First-principles data

r²SCAN+rVV10 run on 2×1-reconstructed Si(001), otherwise H-terminated, reaction BCl3(g) → BCl2* + Cl* (dissociative adsorption) at neighbouring atoms of two dimers in one row (bare Ge and bare Ge), 2.36 nm² surface cell finished: new B-Ge bond length in the product = 2.05 Å, new Cl-Ge bond length in the product = 2.20 Å